According to r2SCAN-L, Hf_{Ti} in TiW2 (space group Fd-3m) (1 out of 8) has a density of states within about 0.4 eV of the Fermi level of 0.510 states/eV per atom.

According to HSE, RhY6Zn (space group C2/m) has a density of states within about 0.4 eV of the Fermi level of 0.923 states/eV per atom.

At the DFT-LDA level, In_{Ge} (site 5 of 8) in Ge8Si3Sn3 (space group Cm) (1 out of 16) shows a density of states within about 0.4 eV of the Fermi level of 0.147 states/eV per atom.

At the r²SCAN level, Hf2In5Lu (space group Cmmm) shows a density of states within about 0.4 eV of the Fermi level of 0.565 states/eV per atom and an energy of mixing from Lu3In5 and Hf3In5 in the Cmmm structure of 66.73 meV/atom.

According to r2SCAN+rVV10, V_{N}× in CNS2Y4 (space group P-3m1) (32-atom simulation cell) has a density of states within about 0.4 eV of the Fermi level of 0.287 states/eV per atom.

According to r²SCAN, Fe_{Cr} (12-fold site) in C6Cr23 (space group Fm-3m) (1 out of 23) has a density of states within about 0.4 eV of the Fermi level of 0.757 states/eV per atom.

At the GGA-PBEsol level, Au4Pd3Sc2 (space group C2/m) shows a density of states within about 0.4 eV of the Fermi level of 0.464 states/eV per atom.

According to r²SCAN, Zn_{Co} in AlCo2Si2 (space group P-3m1) (1 out of 12) has a density of states within about 0.4 eV of the Fermi level of 0.228 states/eV per atom.

At the HSE level, Ge6Sn (space group Imm2) shows a density of states within about 0.4 eV of the Fermi level of 0.016 states/eV per atom.

At the r2SCAN+SOC level, Sn_{Ti} (site 2 of 4) in N2TiZr (space group P4mm) (x_Sn = 12.5%) shows a density of states within about 0.4 eV of the Fermi level of 0.416 states/eV per atom.

According to r²SCAN, a neutral C vacancy in WMoC (space group P-3m1) (24-atom cell) has a density of states within about 0.4 eV of the Fermi level of 0.452 states/eV per atom.

At the r2SCAN+D3(BJ) level, Ca_{Mo} in cubic perovskite BaMoO3 (1 out of 8) shows a density of states within about 0.4 eV of the Fermi level of 0.341 states/eV per atom.

According to r²SCAN, vanadium on the Nb site in F6Na2Nb (space group P4_2/mnm) (1 out of 4) has a density of states within about 0.4 eV of the Fermi level of 0.189 states/eV per atom, a spin polarisation near the Fermi level of 10.85 %, a net spin moment of the cell of 0.854 μB and a largest spin moment on one atom of 1.462 μB.

At the r2SCAN+rVV10 level, N substituting for C (site 4 of 8) in Nb3Si5C8 (space group P3m1) (12.5% N) shows a density of states within about 0.4 eV of the Fermi level of 0.393 states/eV per atom.

At the r2SCAN+D3(BJ)-ATM level, Ba4Ge4MgZn3 (space group Imm2) shows a density of states within about 0.4 eV of the Fermi level of 0.251 states/eV per atom.

At the GGA-PBEsol level, Cu3Zn (space group C2/m) shows a density of states within about 0.4 eV of the Fermi level of 0.270 states/eV per atom.

According to HISS, a neutral Sb vacancy (next to 5 Ga and 2 Sb) in InGa3AsSb3 (space group Cm) (32-atom cell) has a density of states within about 0.4 eV of the Fermi level of 0.311 states/eV per atom.

At the N12 level, YNi4GaAl2 (space group R-3m) (remark: doubtful: the average over energy may be far from the value at the Fermi level itself, and can even change the other way) shows a density of states within about 0.4 eV of the Fermi level of 0.534 states/eV per atom.

According to HSE, O_{i}× in Pt3Sr (space group R-3m) (36-atom simulation cell) has a density of states within about 0.4 eV of the Fermi level of 0.410 states/eV per atom.

According to r²SCAN, a neutral Mg vacancy in MgScRh4 (space group F-43m) (24-atom cell) has a density of states within about 0.4 eV of the Fermi level of 0.849 states/eV per atom.

At the HISS level, As_{Al} in B20 AlPd (1 out of 16) shows a density of states within about 0.4 eV of the Fermi level of 0.142 states/eV per atom.

At the HSE level, La3YSb3Bi (space group Immm) (remark: doubtful: the average over energy may be far from the value at the Fermi level itself, and can even change the other way) shows a density of states within about 0.4 eV of the Fermi level of 0.093 states/eV per atom.

At the HSE06+D3(BJ) level, Hf4Se8SnTe2 (space group P3m1) shows a density of states within about 0.4 eV of the Fermi level of 0.093 states/eV per atom.

At the OFR2 level, V_{Mo}× (site 1 of 2) in Mo2S8TiW (space group Pmm2) (24-atom simulation cell) shows a density of states within about 0.4 eV of the Fermi level of 0.595 states/eV per atom.